First-principles data

Task: estimate the r2SCAN meta-GGA result for Ti₂ZnO (titanium zinc oxide) (Cmcm, orthorhombic) (remark: metallic, and in good metals electrons carry most of the heat).
Answer: B/G 1.85, longitudinal elastic wave velocity (v_l) 6.81 km s⁻¹, shear wave velocity 3.82 km s⁻¹, mean sound speed 4.25 km s⁻¹, Debye temperature θ_D 545 K and minimum phonon thermal conductivity 1.5 W/(m·K)

Q: What does r2SCAN meta-GGA give for Nb₈PdSb₄Si₂ (I4̄2m, tetragonal) (remark: metallic, and in good metals electrons carry most of the heat)?
A: The B/G is 2.03, the longitudinal elastic wave velocity (v_l) is 5.60 km s⁻¹, the shear wave velocity is 3.06 km s⁻¹, the mean sound speed is 3.41 km s⁻¹, the Debye temperature θ_D is 385 K and the minimum phonon thermal conductivity is 0.94 W/(m·K).

Task: estimate the r2SCAN meta-GGA result for intermetallic Ca₃Cu₈Sn₄ (P6₃mc, hexagonal) (remark: metallic, and in good metals electrons carry most of the heat).
Answer: B/G 2.21, longitudinal elastic wave velocity (v_l) 4.36 km s⁻¹, shear wave velocity 2.31 km s⁻¹, mean sound speed 2.59 km s⁻¹, Debye temperature θ_D 292 K and minimum phonon thermal conductivity 0.72 W/(m·K)

Q: What does r2SCAN meta-GGA give for hexagonal barium aluminum oxide (P6₃, hexagonal)?
A: The B/G is 2.20, the longitudinal elastic wave velocity (v_l) is 6.02 km s⁻¹, the shear wave velocity is 3.20 km s⁻¹, the mean sound speed is 3.58 km s⁻¹, the Debye temperature θ_D is 433 K and the minimum phonon thermal conductivity is 1.1 W/(m·K).

Task: estimate the r2SCAN meta-GGA result for V4CoIr3 (I4/mmm) (remark: metallic, and in good metals electrons carry most of the heat).
Answer: B/G 2.20, longitudinal elastic wave velocity (v_l) 5.52 km s⁻¹, shear wave velocity 2.94 km s⁻¹, mean sound speed 3.28 km s⁻¹, Debye temperature θ_D 413 K and minimum phonon thermal conductivity 1.1 W/(m·K)

Q: What does r2SCAN meta-GGA give for intermetallic La₃Ga₄Sn₂ (C2/m, monoclinic) (remark: metallic, and in good metals electrons carry most of the heat)?
A: The B/G is 1.36, the longitudinal elastic wave velocity (v_l) is 4.37 km s⁻¹, the shear wave velocity is 2.67 km s⁻¹, the mean sound speed is 2.94 km s⁻¹, the Debye temperature θ_D is 296 K and the minimum phonon thermal conductivity is 0.62 W/(m·K).

Q: What does r2SCAN meta-GGA give for MgHfPt₄Si₂ (magnesium hafnium platinum silicide) (Amm2, orthorhombic) (remark: metallic, and in good metals electrons carry most of the heat)?
A: The B/G is 2.79, the longitudinal elastic wave velocity (v_l) is 4.56 km s⁻¹, the shear wave velocity is 2.24 km s⁻¹, the mean sound speed is 2.52 km s⁻¹, the Debye temperature θ_D is 299 K and the minimum phonon thermal conductivity is 0.80 W/(m·K).

Q: What does r2SCAN meta-GGA give for intermetallic ErNiAl (P6̄2m, hexagonal) (remark: metallic, and in good metals electrons carry most of the heat)?
A: The B/G is 2.80, the longitudinal elastic wave velocity (v_l) is 4.39 km s⁻¹, the shear wave velocity is 2.16 km s⁻¹, the mean sound speed is 2.43 km s⁻¹, the Debye temperature θ_D is 278 K and the minimum phonon thermal conductivity is 0.72 W/(m·K).

Q: What does r2SCAN meta-GGA give for intermetallic MgFe₄Al₈ (I4/mmm, tetragonal) (remark: metallic, and in good metals electrons carry most of the heat)?
A: The B/G is 1.48, the longitudinal elastic wave velocity (v_l) is 7.03 km s⁻¹, the shear wave velocity is 4.19 km s⁻¹, the mean sound speed is 4.64 km s⁻¹, the Debye temperature θ_D is 568 K and the minimum phonon thermal conductivity is 1.5 W/(m·K).

Q: What does r2SCAN+rVV10 give for SrZnSb (strontium zinc antimonide) (C2/m, monoclinic)?
A: The B/G is 2.09, the longitudinal elastic wave velocity (v_l) is 3.66 km s⁻¹, the shear wave velocity is 1.98 km s⁻¹, the mean sound speed is 2.21 km s⁻¹, the Debye temperature θ_D is 214 K and the minimum phonon thermal conductivity is 0.45 W/(m·K).

Task: estimate the r2SCAN meta-GGA result for La₈Co₂N (lanthanum cobalt nitride) (C2/m, monoclinic) (remark: metallic, and in good metals electrons carry most of the heat).
Answer: B/G 2.17, longitudinal elastic wave velocity (v_l) 2.52 km s⁻¹, shear wave velocity 1.35 km s⁻¹, mean sound speed 1.50 km s⁻¹, Debye temperature θ_D 145 K and minimum phonon thermal conductivity 0.30 W/(m·K)

Task: estimate the r2SCAN meta-GGA result for F₃OSb (P2₁2₁2₁, orthorhombic).
Answer: B/G 1.45, longitudinal elastic wave velocity (v_l) 4.28 km s⁻¹, shear wave velocity 2.57 km s⁻¹, mean sound speed 2.84 km s⁻¹, Debye temperature θ_D 358 K and minimum phonon thermal conductivity 0.94 W/(m·K)